Computed values

We ran DFT (PBEsol) on Bi incorporated on the Te sublattice in Pb2CdSeTe2 [P-3m1] (1-in-8 replacement) and found that its substitutional energy is 1.4 eV. When Sb incorporated on the Zn sublattice in BaZnP2O7 [P-1] (1-in-4 replacement) is calculated with r2SCAN meta-GGA (remark: doubtful), the calculated largest energy gap near the Fermi level is 2.162 eV. When a neutral S self-interstitial in WVS2Se2 [Pm] (supercell of 24 atoms) is calculated with SOGGA, the N(E) within ~0.4 eV of E_F is 0.421 states/eV per atom, the spin polarization P close to the Fermi level is -3.78 %, the total spin magnetic moment of the cell is 0.986 μ_B and the largest atomic spin magnetic moment is 0.269 μ_B. When the (100) surface of Cu2Ge3O8 [C2/m] (4.8 Å film) is calculated with r2SCAN+D3(BJ) (remark: not the ground state; doubtful: it includes the strain energy of another functional's geometry), the specific surface energy is 0.8 J/m2. When vanadium incorporated on the Nb sublattice (6-fold site) in Ba5Nb4O15 [P-3m1] (1-in-4 replacement) is calculated with DFT (PBEsol), the substitutional energy is 2.0 eV. When SnGe2C3Si2 [P1] is calculated with DFT (PBEsol), the polycrystalline longitudinal sound velocity is 7.304 km s⁻¹, the transverse acoustic velocity v_T in polycrystalline form is 4.400 km s⁻¹ and the Debye characteristic temperature from elastic data is 597.0 K. When neutral antisite Ni on the Pt sublattice (site 1 of 3) in Pt3PdNi7 [P1] (pure-element reservoirs, 33-atom supercell) is calculated with r2SCAN meta-GGA, the formation energy E_f is 0.4 eV. We ran r2SCAN meta-GGA on Cd incorporated on the Pt sublattice in Cu3Au-type Pt3Sn (1-in-24 replacement) and found that its cell length a is 4.037 angstrom, its avg. dopant–NN distance (12 neighbors) is 2.874 angstrom and its per-atom volume change ΔV/V_0 is 0.903 %. When Sc4Zn [I4/mmm] is calculated with DFT (PBEsol), the lowest zone-center optical phonon frequency (negative if imaginary) is 99.42 1/cm. When Cu2InSn [Pmmn] is calculated with DFT (PBEsol), the bulk modulus B is 92 GPa. When SrSnSeTe [Pmm2] is calculated with HSE06 hybrid DFT, the calculated largest energy gap near the Fermi level is 0.791 eV and the calculated energy of the lowest unoccupied state relative to the highest occupied state is 0.791 eV. When CaAl3Ge [P1] is calculated with r2SCAN meta-GGA, the N(E) within ~0.4 eV of E_F is 0.396 states/eV per atom, the isotropic shear modulus μ (Hill approximation) is 12.84 GPa, the Young's modulus (Voigt–Reuss–Hill average) is 35.96 GPa and the ν_VRH is 0.400. When a neutral missing Al atom (site 3 of 4) in GaAl7P8 [P-42m] (pure-element reservoirs, 64-atom supercell) is calculated with r2SCAN meta-GGA, the formation energy E_f is 5.4 eV. When neutral antisite Ru on the La sublattice in SrLaRu2Ge2 [P4mm] (pure-element reservoirs, 24-atom supercell) is calculated with r2SCAN+SOC (remark: doubtful: it includes the strain energy of another functional's geometry), the formation energy E_f is 4.1 eV. When Al substituting for Si in YCuSi [P63/mmc] (1 in 8) is calculated with HSE06 hybrid DFT, the N(E) within ~0.4 eV of E_F is 0.263 states/eV per atom. We ran r2SCAN meta-GGA on HfNb2TiO8(100) surface [Cmm2] (film 10.1 angstroms in thickness) and found that its N(E) within ~0.2 eV of E_F is 0.211 states/eV per atom, its spin polarization P close to the Fermi level is 41.84 % and its largest atomic spin magnetic moment is 0.554 μ_B. We ran rigid-ion Morse (force field) on ZrGeO4(110) surface [I4_1/amd] (film 11.9 angstroms in thickness) and found that its specific surface energy is 1.9 J/m2. When Cs2TiClBr5 [I4mm] is calculated with r2SCAN+SOC, the calculated direct band gap is 1.879 eV. When Ti3Ni3PtBi4 [Cm] is calculated with DFT (PBEsol) (remark: doubtful: the gap is so narrow that the bands may be inverted), the directionally averaged hole effective mass (harmonic mean) is 0.727 m0. When neutral interstitial C in MnPd6Al [P4/mmm] (supercell of 32 atoms) is calculated with BEEF-vdW, the N(E) within ~0.4 eV of E_F is 0.683 states/eV per atom, the spin polarization P close to the Fermi level is 6.65 %, the total spin magnetic moment of the cell is 16.13 μ_B and the largest atomic spin magnetic moment is 3.903 μ_B. We ran DFT (PBEsol) on Ir incorporated on the Al sublattice in cubic TiAl3 (1-in-24 replacement) and found that its N(E) within ~0.4 eV of E_F is 0.479 states/eV per atom. When Cs2LiAgBr4 [P4mm] is calculated with rVV10, the atomic volume is 34 Å³/atom. We ran PET-OMAD-S (machine-learned potential) on HfZr3Pt4Pd8 [I4/mmm] and found that its transverse acoustic velocity v_T in polycrystalline form is 2.603 km s⁻¹ and its Debye characteristic temperature from elastic data is 345.5 K. When Fe11Si(010) surface [Cmmm] (film 11.8 angstroms in thickness) is calculated with HSE06 hybrid DFT (remark: doubtful: it includes the strain energy of another functional's geometry), the specific surface energy is 2.3 J/m2. We ran TASK on YbCrO3 [Pnma] (remark: 4f levels left out; 4f moments left out) and found that its largest atomic spin magnetic moment is 2.998 μ_B. As measured, it has an ordered moment of 2.8 μB (orthorhombic perovskite, for Cr, neutron diffraction). When the (010) surface of La2PtCuGe4 [Amm2] (4.3 Å film) is calculated with HSE06 hybrid DFT, the calculated energy gap is 0.0 eV. When TiAu4(101) surface [I4/m] (film 16.9 angstroms in thickness) is calculated with r2SCAN meta-GGA, the average nearest-neighbor distance is 2.761 angstrom, the vertical distance between the film's topmost and bottommost nuclei is 16.30 angstrom and the shortest interatomic distance is 2.650 angstrom. We ran r2SCAN meta-GGA on CoCu3(11-20) surface [P-6m2] (film 3.7 angstroms in thickness) and found that its E_vac − E_F is 4.5 eV. We ran r2SCAN meta-GGA on the (10-10) surface of La3Ir2PtSn3 [P-62m] (19.4 Å film) and found that its calculated energy gap is 0.0 eV. When Ca2RuCoSn4 [Pm] is calculated with DFT (PBEsol), the calculated energy gap is 0.0 eV. We ran r2SCAN meta-GGA on LiMg2InSe4 [Ama2] and found that its absorption edge at α = 10 μm⁻¹ is 3.143 eV, its R at 589 nm is 17.85 %, its n at 589 nm is 2.457, its extinction coefficient κ (λ = 589 nm) is 0.115, its n at 193 nm is 2.305 and its extinction coefficient κ (λ = 193 nm) is 1.750. We ran HSE06+D3(BJ) on gamma′-GaSe and found that its isotropic shear modulus μ (Hill approximation) is 23.24 GPa, its Young's modulus (Voigt–Reuss–Hill average) is 57.70 GPa and its ν_VRH is 0.242.